Calculated properties

With r2SCAN-D4/SMD//B3LYP-D4 with no outer waters, we obtain for the aqueous conversion of [Mo(C4H4O6)(H2O)3]⁺ (octahedral, quartet, ligand bound by 1 alcohol OH and 2 carboxyl O, protonated at alcohol O and coordinated alcohol O) to [Mo(C4H4O6)(H2O)4]⁺ (octahedral, quartet, ligand bound by 1 alcohol O and 1 carboxyl O, protonated at alcohol O and carboxyl O) (balanced by liquid water; ligand, in any protonation state: L-tartrate) (remark: not checked against measurements) a standard Gibbs energy change at 25 °C of 4.5 kJ/mol.

Calculations on a Co atom (in C11H10Co2O5; bonded to 5 C, and to Al of the surface) of the adsorbed product of the step CCTBA → CO* + C11H10Co2O5* (CCTBA dissociates at its Co-C bond) on clean (111) surface of aluminum (at a coverage of 0.91/nm²) with r2SCAN ΔSCF on r2SCAN+rVV10 geometries (remark: its lab check passed, but had no case like this; its calibration, in a metal, may not carry over; the product may have lower forms; less sure for a transition metal in a compound) yield a core-level Co 2p3/2 binding energy (from the Fermi level, calibrated to one measured line) of 780.41 eV.

With LAK on r2SCAN geometries, we obtain for an O atom (bonded to 4 Zn; 3.26 Å from the defect) (the higher in coupling of 2 such) at an O vacancy with one H 3.5 Å away (charge -1; as H on metal; the missing O was bonded to 1 In and 3 Zn; the metals nearest to the vacant site are Zn at 1.5 Å, Zn at 2.0 Å, Zn at 2.1 Å, In at 2.1 Å and In at 3.5 Å) in amorphous In-Zn mixed oxide with a molar In-to-Zn ratio of 1:3 (remark: such values missed their lab check; a learned potential made the glass; it may ionize in a larger cell; metals trap two of the electrons, and in HSE06 such forms are almost never as stable as charge +1) a quadrupole coupling C_Q of ¹⁷O of 1.68 MHz.

Calculations on a substitutional Bi impurity at the Ga site (Bi(Ga)) in ordered Ga0.75Al0.25P in No. 215 (atomically ordered alloy) with DD-RSH-CAM yield an emission width at 300 K (hole capture at charge 0) of 0.22 eV.

Calculations on a substitutional Rh impurity at the Pb site (Rh(Pb)) in rock-salt PbS with HSE06 (remark: spin-orbit coupling matters here, and is left out; less sure for a partly filled d or f shell; a charge may not be stable; this method missed its lab check) yield a transition level above valence band (0/-2) of 0.74 eV and a transition level below conduction band (0/-2) of 0.06 eV.

Calculations on OH⁻ attack on a Ge(SiH3)(OH)2-SiH3 cluster representing SiGe with Ge–Si bond rupture in aqueous medium (6 additional explicit water molecules, 1 M etchant, associative mechanism) with PBE0-D3(BJ)/SMD//B3LYP-D4 (remark: this method missed its lab check) yield a Gibbs energy of the reactant complex relative to the separated reactants (25 °C) of -3.7 kJ/mol, a Gibbs energy of the first transition state relative to the separated reactants (Ge-O forms and 2 H transfers, 25 °C) of 27.3 kJ/mol, a Gibbs energy of the first intermediate relative to the separated reactants (adduct, 25 °C) of 21.4 kJ/mol, a Gibbs energy of the second transition state relative to the separated reactants (Ge-Si breaks, 25 °C) of 71.8 kJ/mol, a Gibbs energy of the second intermediate relative to the separated reactants (with the bond broken and a new group on the center, 25 °C) of 62.1 kJ/mol and a Gibbs energy of the third transition state relative to the separated reactants (H transfer, 25 °C) of 66.8 kJ/mol.

Calculations on the Mg-N pair (Mg(Ti)–N(O)) in anatase (TiO2) (charge 0, spin 1/2, about Cs symmetry, nucleus: O with 1 N at 1.36 Å and 3 Ti at 2.06 to 2.60 Å, 1.36 Å from the atom with the most spin) with r2SCAN on HSE06 geometries yield a quadrupole coupling eQVzz/h of ¹⁷O of -10.2 MHz and a net spin on the atom (in its Voronoi cell) of 0.290 electrons.

With rev-vdW-DF2, we obtain for an ordered monolayer of the thiol C11H22S (R-SH → RS* + ½ H2, R = undec-10-enyl) on (111) face of bare nickel (grafting density 5.5 molecules/nm², 2 per simulation cell) (remark: this kind of calculation missed its lab check; such tilts were far too large) a mean tilt of the tails from the surface normal of 20.5 degrees.

With r2SCAN, we obtain for vacancy-assisted Rh migration in HfB2 in No. 191 (substituting for Hf, as a complex with a vacant Hf site) a Bader charge of Rh (at the transition state) of -0.35 e, a magnetic moment of Rh (at the transition state) of 0 μB, a relaxation volume (at the transition state) of 3.1 Å³, a shortest Rh-B distance (at the transition state) of 2.22 Å and a shortest Rh-Hf distance (at the transition state) of 2.61 Å.

Calculations on the etch step CHF3(g) → CHF2 (on 2 Ru) + F (on 1 Ru) (CHF3 breaking its C-F bond) on adsorbate-free Ru(0001) (1.01 nm² supercell) with r2SCAN+rVV10 (remark: its electronic state is in doubt) yield a zero-point correction to the activation barrier (from the adsorbed state) of -0.13 eV and a zero-point correction to the transition-state energy (relative to the separated reactants) of -0.12 eV.

Calculations on a C atom (in a molecule with no bond to the surface; bonded to 2 H, C and Ga; one of 3 alike) of intact adsorbed GaEt3 on bare Rh(111) (coverage 1.01 per nm²) with r2SCAN+rVV10 (remark: at best metastable, as a reacted form is lower) yield a shortest bond length C-H of 1.11 Å, a longest bond length C-H of 1.13 Å, a bond length C-C of 1.52 Å, a bond length C-Ga of 1.98 Å and a height above the adsorbate-free surface's top heavy atom of 2.7 Å.

Calculations on In substituted for one Mo atom 2.3 Å beneath the Mo/Si-terminated tetragonal MoSi2(110) surface with rev-vdW-DF2 yield a height of In above the clean surface's top atoms of -1.78 Å, a displacement of In from the lattice site of 0.53 Å, a distance from In to the nearest Si of 2.73 Å, a distance from In to the nearest Mo of 2.87 Å, a Bader charge of In of 0.39 e and a largest displacement of a host atom of 0.73 Å.